Crystal; Space group; Method; Remark; Formation energy [eV/atom]
Y-Pt-Al compound Y2Pt6Al; C2/m; GGA-PBEsol; -; -1.0
TeSO4; Ima2; MS2; doubtful: it includes the strain energy of another functional's geometry; -1.1
lanthanum yttrium lutetium nitride (LaY2Lu3N6); C2/m; WC; doubtful: it includes the strain energy of another functional's geometry; -2.0
Mg-Y-Zn compound Mg4Y5Zn; P4/mmm; HSE; -; -0.2
Au3Ag2Zn2; C2/m; r²SCAN+D3(BJ)-ATM+SOC; doubtful: it includes the strain energy of another functional's geometry; -0.1
IrIn2; Fm-3m; GGA-PBEsol; -; -0.1
molybdenum nitride (Mo3N2); R-3c; r²SCAN+SOC; doubtful: it includes the strain energy of another functional's geometry; -0.3
HgAlGaTe2Se2; P1; LDA; -; -0.4
Si5C3; I-42m; r²SCAN; -; 0.0
Mg-Ag-Cu-In compound MgAgCuIn; F-43m; GGA-PBEsol; -; -0.1
Ca-La-Ag compound CaLa4Ag5; P4/mmm; PET-MAD-S 1.6 (machine-learned potential); -; -0.3
niobium indium sulfide (Nb6InS8); P3; GGA-PBEsol; -; -1.2